Computed values

| formula | functional | atomic volume [A^3/atom] |
|---|---|---|
| chalcopyrite AlCuTe2 | GGA-PBE | 28.1 |